DFT results

HISS predicts that SrB$_{2}$C$_{2}$ (I4/mcm) has a m$_{e}$* of 0.70 m0.
vdW-DF3-opt2 gives the (11$\bar{2}$0) facet of InSc$_{2}$S (R3m) (d$_{slab}$ = 7.0 Å) a surface energy per unit area of 1.25 J m-2.
r2SCAN meta-GGA gives the (10$\bar{1}$0) facet of Ag$_{2}$PtMg$_{6}$ (P$\bar{3}$m1) (d$_{slab}$ = 4.1 Å) an average nearest-neighbour interatomic distance of 2.690 Å, a slab thickness between the outermost nuclei of 2.838 Å and a shortest interatomic contact of 2.662 Å.
r2SCAN meta-GGA gives Sb substituting for Bi in CaCuBi (P63mc) (1 in 8) (remark: doubtful: it relaxed to a cell whose proportions differ from the given one's by over 8%) a D(E) averaged from about 0.4 eV below to about 0.4 eV above E$_{F}$ of 0.151 states/eV per atom.
r2SCAN meta-GGA gives tin replacing nickel in Ni$_{2}$GeO$_{4}$ (Fd$\bar{3}$m) (Sn doping level: 6.25%) (remark: doubtful: the moment doesn't fit the electron count, so bands are partly filled on this k-mesh) a net spin magnetic moment per cell of 28.52 μ_B and a largest local magnetic moment (spin contribution) of 1.653 μ_B.
r2SCAN meta-GGA gives the (100) facet of NiCoScGe$_{2}$ (I$\bar{4}$m2) (d$_{slab}$ = 3.8 Å) (remark: doubtful: it includes the strain energy of another functional's geometry) a surface energy per unit area of 1.59 J m-2.
r2SCAN meta-GGA gives the (010) facet of CoScP (Pnma) (d$_{slab}$ = 5.6 Å) an average nearest-neighbour interatomic distance of 2.347 Å, a slab thickness between the outermost nuclei of 3.838 Å and a shortest interatomic contact of 2.132 Å.
BLYP predicts that manganese replacing platinum (site 3 of 3) in NiPt$_{5}$Fe$_{4}$ (P4/mmm) (Mn doping level: 20%) has a D(E) averaged from about 0.4 eV below to about 0.4 eV above E$_{F}$ of 1.022 states/eV per atom, a spin polarization around the Fermi energy of -24.94 %, a net spin magnetic moment per cell of 16.81 μ_B and a largest local magnetic moment (spin contribution) of 3.226 μ_B.
DFT (PBEsol) gives a neutral O vacancy (site 4 of 10) in Li6CuB4O10 (P1) (42-atom cell) a net spin magnetic moment per cell of 0.000 μ_B and a largest local magnetic moment (spin contribution) of 0.000 μ_B.
DD-RSH-CAM gives a neutral O interstitial in Y2Sc3GaN6 (C2/m) (36-atom cell) a calculated widest DOS gap near the Fermi level E$_{F}$ of 1.976 eV and a calculated energy gap between occupied and unoccupied states of 1.976 eV.
DFT (PBEsol) predicts that Co4NiAl3 (R3m) has an a of 2.612 Å, a c of 47.84 Å, a crystallographic density D$_{x}$ of 6.617 g/cm3, an average nearest-neighbour interatomic distance of 2.435 Å and a shortest interatomic contact of 2.410 Å.
BEEF-vdW gives arsenic replacing antimony in CuYbSb (Cmc2$_{1}$) (substitution level 1/8) (remark: doubtful: it includes the strain energy of another functional's geometry) an energy of substitution of -0.27 eV.
MACE-MPA-0 (machine-learned potential) gives ordered Cd$_{0.4}$Hg$_{0.6}$Te (Imm2) an average volume per atom of 36.9 Å^3/atom.
r2SCAN meta-GGA predicts that a neutral ruthenium-on-titanium antisite defect (site 1 of 3) in Ru$_{6}$TaTi$_{5}$ (Immm) (calculated in a cell of 24 atoms) has a D(E) averaged from about 0.4 eV below to about 0.4 eV above E$_{F}$ of 0.515 states/eV per atom.
HSE12s+SOC predicts that a slab model of the (100) surface of Pd$_{4}$SrSi$_{4}$ (around 8 Å in thickness, indices relative to the ordered structure's axes, outermost Pd exchanged for Ni) has a WF of 4.23 eV.
DFT-LDA predicts that silver replacing calcium in ZnCaO$_{2}$ (Pnma) (substitution level 1/8) (remark: doubtful: it includes the strain energy of another functional's geometry) has an energy of substitution of 7.16 eV.
r2SCAN meta-GGA gives Ru3Rh3Co (R3m) an E$_{form}$ of 0.06 eV/atom.
DFT (PBEsol) gives the (0001) surface of CaMg3Cu3 (P63/m) (4.2 Å film) a WF of 2.87 eV.
DFT (PBEsol) gives Ga$_{2}$CuLaMg (I$\bar{4}$m2) a B$_{0}$ of 74 GPa.
DFT (PBEsol) gives the (100) facet of Ga$_{5}$Co$_{2}$Hf (I4/mmm) (d$_{slab}$ = 9.8 Å) a surface energy per unit area of 1.76 J m-2.
HSE06 hybrid DFT predicts that cadmium replacing indium in AlGa$_{4}$InP$_{6}$ (C2) (substitution level 1/4) (remark: doubtful) has an energy of substitution of 1.54 eV.
r²SCAN+SOC predicts that a neutral zinc-on-magnesium antisite defect (next to 3 Ir, 1 Mg and 12 Zn) in Zn$_{8}$IrMg$_{3}$ (P3m1) (calculated in a cell of 36 atoms) has a D(E) averaged from about 0.4 eV below to about 0.4 eV above E$_{F}$ of 0.252 states/eV per atom.
r²SCAN+rVV10 gives the (100) facet of Cu$_{4}$Pt$_{2}$Co (Immm) (d$_{slab}$ = 4.0 Å) a WF of 4.70 eV.
DFT (PBEsol) gives the (100) surface of RhGa3 (P42/mnm) (9.7 Å film) a D(E) averaged from about 0.2 eV below to about 0.2 eV above E$_{F}$ of 0.432 states/eV per atom.